Calculated properties

We ran r2SCAN meta-GGA on orthorhombic CuZr₄C₂ (space group Cmcm) and found that its permittivity at 633 nm (ε1) is 0.97 and its permittivity at 633 nm (ε2) is 11. We ran r2SCAN meta-GGA on tetragonal ZnIrZr₄ (space group I422) and found that its permittivity at 633 nm (ε1) is -5.2 and its permittivity at 633 nm (ε2) is 20.